Calculated properties

| crystal | symmetry | theory | result | measured |
|---|---|---|---|---|
| defect chalcopyrite Al₂Te₄Zn | - | r2SCAN | density 4.81 g/cm3; E_hull (compound itself excluded from the hull) -15 meV per atom; cohesive energy 3.11 eV atom⁻¹ | density 4.95 g/cm³ (defect chalcopyrite, structure assignment uncertain) |
| CeN₂Ti | Pnma, orthorhombic | r2SCAN | density 7.08 g/cm3; cohesive energy 6.34 eV atom⁻¹; electronic DOS g(EF) 0.717 per eV per atom | - |
| Zr2NbSe | P4/nmm | r2SCAN | density 6.87 g/cm3; E_hull (compound itself excluded from the hull) 82 meV per atom; cohesive energy 5.80 eV atom⁻¹; electronic DOS g(EF) 0.73 per eV per atom | - |
| NO₃SmW | P-1, triclinic | r2SCAN | density 8.29 g/cm3; E_hull (compound itself excluded from the hull) 31 meV per atom | - |
| Sc₄Se₈Y₃ | R-3m, rhombohedral | r2SCAN | density 5.15 g/cm3; E_hull (compound itself excluded from the hull) 13 meV per atom; cohesive energy 5.24 eV atom⁻¹; electronic DOS g(EF) 0.44 per eV per atom | - |
| N₄Th₅Y | P-3m1, trigonal | r2SCAN | density 10.36 g/cm3; E_hull (compound itself excluded from the hull) 115 meV per atom; cohesive energy 6.61 eV atom⁻¹; electronic DOS g(EF) 0.49 per eV per atom | - |
| NaNbO₅Si | P2₁/c, monoclinic | r2SCAN+rVV10 | density 3.86 g/cm3; E_hull (compound itself excluded from the hull) -13 meV per atom; cohesive energy 6.27 eV atom⁻¹ | - |
| AlAuHg₂Te₄ | I-42m, tetragonal | r2SCAN+rVV10 | density 7.35 g/cm3; cohesive energy 2.61 eV atom⁻¹ | - |
| Ni₇O₁₀Se | R-3m, rhombohedral | r2SCAN+U | density 6.05 g/cm3; E_hull (compound itself excluded from the hull) 61 meV per atom | - |
| B₂Mg | I4₁/amd, tetragonal | r2SCAN | density 2.72 g/cm3; E_hull (compound itself excluded from the hull) 147 meV per atom; cohesive energy 4.73 eV atom⁻¹; electronic DOS g(EF) 0.17 per eV per atom | B2Mg (P6/mmm): density 2.6 g/cm³, cohesive energy 323.3 kcal/mol (derived from the formation enthalpy) |
| Ba2NiTeO6 | P-3m1 | r2SCAN+U | density 6.71 g/cm3; E_hull (compound itself excluded from the hull) -39 meV per atom | - |
| In₂Se₅Ti | P-1, triclinic | r2SCAN+rVV10 | density 5.49 g/cm3; E_hull (compound itself excluded from the hull) 73 meV per atom; cohesive energy 3.80 eV atom⁻¹ | - |